DFT results

Compound & Method & Remark & Thermodynamic energy threshold E$_{thr}$ at 0 K [eV] \\
\hline
gas-phase dissociative electron attachment e⁻ + HfI(NMe2)3 → Hf(NMe2)3⁻ + I & r²SCAN-D4//ωB97X-D3(BJ) & not checked against measurements & 4.16 \\